MoN(CO)2* dissociation into MoN(CO)* and CO* on Mo(110) was studied in rev-vdW-DF2 (remark: this method missed its lab check), where its barrier height from the adsorbed reactant to the transition state equals 0.34 eV.
NiAl (space group Pm-3m) (stretched along [111] with all other stress components relaxed to a constant 2 GPa hydrostatic tension, stress and strain in excess of their hydrostatic values) was studied in DFT-r2SCAN, where its separation of the nickel–aluminum neighbours most extended by the load at 0% applied tensile strain equals 2.487 angstrom, its separation of the nickel–aluminum neighbours most extended by the load at 1% applied tensile strain equals 2.512 angstrom, its separation of the nickel–aluminum neighbours most extended by the load at 2.5% applied tensile strain equals 2.549 angstrom, its separation of the nickel–aluminum neighbours most extended by the load at 5% applied tensile strain equals 2.611 angstrom, its separation of the nickel–aluminum neighbours most extended by the load at 7.5% applied tensile strain equals 2.673 angstrom and its separation of the nickel–aluminum neighbours most extended by the load at 10% applied tensile strain equals 2.735 angstrom.
Within DD-RSH-CAM, Cu on In's site in In3AlAs4 (space group P-43m) (an ordered alloy) is found to have a shortest Cu–As bond length, q = -1 of 2.48 angstrom, an off-center distance of the Cu dopant, charge state -1 of 0.01 angstrom, a shortest Cu–As bond length, q = -2 of 2.41 angstrom and an off-center distance of the Cu dopant, charge state -2 of 0.01 angstrom.
Within r2SCAN+rVV10, tetragonal (P4mm) KNbO3(001) sandwiched between short-circuited Au(001) electrodes (17 cation planes thick, ending in NbO2, fcc Au strained to fit the film, abrupt single-domain model) (remark: not checked against measurements) is found to have a mid-film ε⊥ (vs. bulk clamped to the film's in-plane lattice) of -1.0 % and an average out-of-plane polar off-centering of cations relative to anions in the bulk of 0.14 angstrom.
A surface O atom (bonded to H and Zn, and to Mo of the adsorbate; 0.7 Å above the adsorbate-free surface's top heavy atom) beside the adsorbed product of the step O-H* + MoO2Cl2 → O-MoO2Cl* + HCl on hydroxylated wurtzite ZnO(0001), with 5.6 bridging OH per nm² (coverage 0.92 per nm²) was studied in r2SCAN+rVV10 (remark: the slab has an unscreened polarization field; the product may have lower forms), where its internuclear distance of the oxygen-hydrogen bond equals 0.97 angstrom, its internuclear distance of the oxygen-zinc bond equals 2.07 angstrom and its r(O_surf–Mo_ads) equals 2.04 angstrom.
The band of the O-H stretch of OH bonded to two Al (one mode per cell) at the reacting site after the step O-H* + Hf(MeCp)2Me(OMe) → O-Hf(MeCp)2(OMe)* + CH4 on surface-hydroxylated α-Al2O3(0001) with bridge-bonded OH at an areal density of 15.3 nm⁻² (A_cell = 1.4 nm²) was studied in r2SCAN+rVV10 (remark: the product may have lower forms), where its mean internuclear distance r of the bonds taking part in the stretch equals 0.961 angstrom and its Cartesian interatomic force constant along the bond equals 48.8 eV/Å².
Within ωB97M-V//PBE0-D3(BJ), the gas-phase reaction CH3NCHC(CH2)OH → CH2C(OH)CHN + CH3 is found to have a ΔHr(T = 298 K) of 335.6 kJ mol⁻¹.
Within HSE06-D3(BJ)//r2SCAN+rVV10, the etch step *Ti + *OH + HF(g) + HF(g) → *Ti-F + HF(g) + H2O(g) (HF turning OH into H2O, with a second HF as the proton's relay) on hydroxylated anatase TiO2(001), with 4.7 terminal OH per nm² (1.28 nm² cell) (remark: not checked against measurements; other bonds change too) is found to have a reaction energy from the separated reactants to the separated products of -0.37 eV, an energy of the adsorbed product state with respect to the separated reactants of -1.03 eV and a desorption energy of the two gaseous products together of 0.66 eV.
Within DFT (LDA), an antiparallel two-layer stack with the lower GaS layer on AbbA sites and the upper PtS2 layer on CbA sites (anion positions in capital letters, lowest plane first, strained to remove the lattice mismatch) (remark: not checked against measurements) is found to have a valence band edge Ev relative to the vacuum above the top surface of -6.069 eV and a conduction band edge Ec relative to the vacuum level on the upper side of -4.722 eV.
Tetraisopropoxohafnium adsorbed on β-Si3N4(0001) with 6.0 OH and 6.0 NH per nm² (1.50 nm² cell) was studied in ωB97M-V//r2SCAN+rVV10 (remark: not checked against measurements; the slab has a lower form), where its molecular adsorption energy, E(surface + molecule) − E(surface) − E(molecule) equals -1.81 eV.
The reaction O-H* + RuO4 → O-RuO3(OH)* at a full inhibitor layer of benzotriazole (bound by benzotriazole + OH* → C6H4N3* + H2O; 2.1 per nm²), less one molecule per cell, on OH-terminated amorphous SiO2 (4.1 OH nm⁻²) (1.45 nm² slab cell, gas phase at 10 Pa) was studied in transition-state theory on HSE06-D3(BJ)//r2SCAN+rVV10 (remark: not checked against measurements; one patch of a glass that a learned potential made; the reference layer relaxed to a lower form; the slab has a lower form; with estimated vibrations), where its lg(k/s⁻¹) for the reaction starting from the adsorbed state, 250 °C equals -2.6.
Within transition-state theory on ωB97M(2)//PBE0-D3(BJ), the gas-phase reaction Al(tBu)3 + NH3 → Al(tBu)2(NH2) + isobutane (remark: not checked against measurements; the barrier from the reactants' complex may be much higher) is found to have a base-10 logarithm of the per-molecule reaction rate in s⁻¹ at 200 °C and p(co-reactant) = 100 Pa of 0.5, a base-10 logarithm of the per-molecule reaction rate in s⁻¹ at 300 °C and p(co-reactant) = 100 Pa of 0.9 and a base-10 logarithm of the per-molecule reaction rate in s⁻¹ at 400 °C and p(co-reactant) = 100 Pa of 1.1.
Within rev-vdW-DF2, *SiCl3N(CH3)2 → *SiCl2N(CH3)2 + *Cl on NiSi2(111) (Si-terminated) is found to have a d(Si–Cl) at the transition state for the bond being cleaved of 2.09 angstrom, an imaginary frequency of the transition state (magnitude, rigid slab) of 98 cm-1, a net atomic Bader charges summed over the adsorbate in the transition state of -0.34 e and a ZPE difference between transition state and initial state of -0.01 eV.
The reaction Sn (adatom) + Al (top layer) → Sn (top layer) + Al (adatom) (an adatom's exchange into the top layer) on adsorbate-free AlAs(110) (lateral cell area of 1.36 nm²) was studied in transition-state theory on r2SCAN+rVV10 (remark: not checked against measurements; a structure isn't fully relaxed), where its decadic logarithm of the kinetic constant for passing over the barrier, k in s⁻¹, at 400 °C equals 0.7, its decadic logarithm of the kinetic constant for passing over the barrier, k in s⁻¹, at 550 °C equals 2.9 and its decadic logarithm of the kinetic constant for passing over the barrier, k in s⁻¹, at 700 °C equals 4.4.
Within ωB97M-V without VV10//ωB97X-D3(BJ), gaseous LiCp (name: (cyclopentadienyl)lithium) (remark: not checked against measurements) is found to have an average static electronic dipole polarizability of 9.85 Å³.
Within r2SCAN+rVV10, an unsupported (101) nanosheet comprising 3 cationic layers of t-Hf0.5Zr0.5O2 (P42/nmc) (hkl relative to a 3.6 Å × 3.6 Å × 5.2 Å cell, alternating Hf and Zr cation planes, each surface covered with 4 H2O per 45 Å² cell) (remark: not checked against measurements; it may have no barrier to the lower form; sensitive to the arrangement of H; only metastable) is found to have a ⟨dM–O⟩ for μ_3-O at the higher-E_vac surface of 2.07 angstrom, a mean atoms-in-molecules (AIM) charge per O atom bonded to 3 cations at the face whose vacuum level lies higher of -1.29 e, a ⟨dM–O⟩ for μ_4-O at the higher-E_vac surface of 2.24 angstrom, a mean atoms-in-molecules (AIM) charge per O atom bonded to 4 cations at the face whose vacuum level lies higher of -1.33 e, an average cation–OH bond length for OH coordinated to 1 cation on the higher-vacuum-level face of 2.13 angstrom and an average partial charge (Bader) on OH attached to 1 cation on the face where the vacuum level is higher of -0.70 e.
AlClI on Al/Ir-terminated IrAl(110) was studied in rev-vdW-DF2 (remark: some starts fell apart, so it may be short-lived), where its Bader charge on the adsorbate (net) equals 0.70 e, its work function shift on adsorption at 1 adsorbate per 1.02 nm² equals -0.01 eV and its highest harmonic vibrational frequency of the adsorbate equals 559 cm-1.
the reaction C2H5* → CH3* + CH2* on Rh(211) was studied in r2SCAN+rVV10//rev-vdW-DF2 (remark: not checked against measurements; the slab's lower magnetic state isn't used), where its reaction energy for separately adsorbed reactants and products equals -0.09 eV.
the gas-phase dissociative ionization e⁻ + BMe2(NHMe) → BMe2⁺ + NHMe + 2 e⁻ was studied in B2GP-PLYP-D3(BJ)//ωB97X-D3(BJ) (remark: not checked against measurements), where its thermochemical threshold at 0 K equals 11.52 eV.
gaseous MoCp2Me (name: bis(cyclopentadienyl)(methyl)molybdenum) was studied in ωB97X-D3(BJ), where its shortest centre–ligand Mo–C bond distance equals 2.222 angstrom, its maximum Mo–C distance (central atom to ligand) equals 2.339 angstrom, its C–Mo–Cp(centroid) equals 106 degrees and its centroid–Mo–centroid angle of the Cp rings equals 148 degrees.
Within LDA on r2SCAN+rVV10 geometries, an antipolar o-HfO2 (100) film (Pbca, freestanding, 6 cation layers thick) (Miller indices referred to a 10.0 × 5.2 × 5.0 Å cell, 2 HCl adsorbed per 26 Å² surface cell on each side) (remark: not checked against measurements; sensitive to the arrangement of H) is found to have an unsigned vacuum potential jump ΔV_vac between opposite faces of 0.00 eV.
the gas-phase oxidative addition Ru(C6H6) + HCl → RuH(C6H6)Cl was studied in PW6B95-D3(BJ)//ωB97X-D3(BJ) (ωB97X-V for some structures) (remark: the same calculation in ωB97M-V missed its lab check on transition metals' reaction enthalpies), where its ΔHr(T = 298 K) equals -220.7 kJ mol⁻¹.
the third intermediate in the aqueous cleavage of the Si-N bond of Si(NHSiH3)2(NH2)-NHSiH3 (a cluster model of silicon nitride) by acid hydrolysis with H3O⁺ (3 further explicit waters, etchant at 1 mol/L, associative path; at this point: adduct) was studied in ωB97M-V/SMD//B3LYP-D4, where its WBI of the Si–N bond to the leaving group equals 0.41, its IAO charge on the central Si atom equals 1.74 e, its partial charge on the leaving nitrogen from intrinsic atomic orbital analysis equals -0.93 e and its Si-O WBO (newly formed bond) equals 0.74.
Within DFT-r2SCAN, Zn diffusion along the Σ5 (210)[001] symmetric tilt grain boundary in fcc Al (remark: this method missed its lab check) is found to have a segregation energy, E_seg, with respect to the most stable bulk site in Al (negative for attraction) of -0.21 eV.
An O atom (bonded to 2 In and 2 Zn; 2.80 Å from the defect) at an O vacancy (charge 0; the missing O was bonded to 1 In, 1 Ga and 1 Zn; nearest metals Ga at 1.6 Å, In at 1.8 Å, Zn at 1.9 Å, Zn at 3.1 Å and Zn at 3.1 Å) in low-density a-InGaZnO4 model with ρ = 5.53 g·cm⁻³ was studied in DFT-r2SCAN (remark: not checked against measurements; a learned potential made the glass; includes a lasting rearrangement of the glass; with the core hole its sign may differ), where its O 1s binding energy shift in the initial-state approximation, relative to the O mean in the pristine film equals 0.09 eV and its defect-induced initial-state shift in the O 1s binding energy of the same atom equals 0.17 eV.
Within RPBE//rev-vdW-DF2, the reaction cyclo[CH(SiI)CHCHCHCH]* → cyclo[CH(Si)CHCHCHCH]* + I* on Si-terminated CoSi2(111) is found to have a barrier height from the adsorbed reactant to the transition state of 0.19 eV.
An ordered alloy with Ga substituting for 1 of 2 Al atoms in AlN (space group P63mc) (wurtzite, charge-neutral AlGaN2 supercell, space group P3m1, Ga occupying entire (0001) planes, uniaxial tension along [0001], other stress components relaxed) was studied in DFT-r2SCAN (remark: not checked against measurements; earlier instabilities weren't tested), where its theoretical tensile strength, taken at the first true-stress peak equals 38.0 GPa, its engineering strain corresponding to the ideal tensile strength equals 15 % and its ideal tensile strength change (σ_alloy − σ_host)/σ_host equals -11.0 %.
the gas-phase reaction Ta(iBu)Cl4 → TaHCl4 + Me2C=CH2 was studied in CCSD(T)//PBE0-D3(BJ) (remark: not checked against measurements), where its 298 K reaction enthalpy equals 104.1 kJ mol⁻¹.
W_2/GaAs(110) (clean surface) (putative ground state, reactive adsorption included) was studied in HSE06+D3(BJ)//r2SCAN+rVV10 (remark: the same calculation in r2SCAN+rVV10 missed its lab check; it reacts with the surface, and a lower structure may well be missing; the program warned about an electronic state), where its Eb/n relative to isolated adatoms (positive = attractive) equals 1.56 eV.
a single Ru adatom on a pseudomorphic Cu monolayer on Ru(0001) was studied in r2SCAN+rVV10 (remark: the added element's arrangement is assumed), where its minimum adatom–Cu distance at the TS of the lowest-barrier hop equals 2.35 angstrom, its vertical distance above the clean surface's outermost atom at the saddle of the minimum-barrier hop equals 1.67 angstrom, its Bader charge at the transition state of the lowest-barrier hop equals 0.00 e and its absolute Hirshfeld spin moment of the adatom at the saddle point of the easiest hop equals 2.48 μ_B.
A surface Ir atom (bonded to 9 Ir, and to O of the adsorbate; 1.2 Å below the adsorbate-free surface's top heavy atom) beside adsorbed atomic O on Ir(111) with a quarter monolayer of O adsorbed at fcc hollows in a (2×2) pattern (surface coverage 0.98 nm⁻²) was studied in PBEsol ΔSCF on r2SCAN+rVV10 geometries, where its Ir 4f7/2 core-level binding energy (CLBE, Fermi-level reference, aligned to one measured peak) equals 60.49 eV and its Ir 4f7/2 binding energy shift relative to the substrate peak equals -0.31 eV.
wurtzite GaN co-doped with Li (16.7% of cation sites) and Nb (16.7% of cation sites) (stress-free, Ga32Li8Nb8N48 SQS supercell, one configuration, monodomain) was studied in r2SCAN+rVV10 (remark: not checked against measurements; the gap is narrow, which makes responses unsure), where its stress-form piezoelectric constant (e33) equals 1.14 C/m², its stress-form piezoelectric constant (e31) equals -0.38 C/m², its stress-form piezoelectric constant (e15) equals -0.22 C/m² and its effective piezoelectric stress coefficient e31,f of a clamped film equals -0.88 C/m².